Simulation summary

r²SCAN ΔSCF on r²SCAN+rVV10 geometries predicts that a C atom (bonded to 3 H and N; one of 6 alike) of intact adsorbed HfCp(NMe2)3 on fluorinated (001) surface of monoclinic HfO2 with a bridging F coverage of 7.6 nm⁻² (0.95 nm⁻² coverage) (remark: its lab check passed, but had no case like this; one of several forms of this termination; the surface is metastable, as it has a lower form) has a core-level C 1s binding energy (from the vacuum level of the adsorbate-free surface, calibrated to one measured line) of 290.68 eV. PBEsol ΔSCF on r²SCAN+rVV10 geometries gives a C atom (in C4H10AlO3; bonded to 2 H, C and Al; one of 2 alike) of the adsorbed product of the step O-AlEt2* + O3 → O-AlEt(CH2CH2-OOOH)* (earlier: AlEt3 monomer binds at O-H and loses Et as C2H6) on α-cristobalite SiO2(101) slab with single (Q3) silanols at a coverage of 4.9 nm⁻² (0.61 nm⁻² coverage) (remark: its lab check passed, but had no case like this; the product may have lower forms) a core-level C 1s binding energy (from the vacuum level of the adsorbate-free surface, calibrated to one measured line) of 289.26 eV.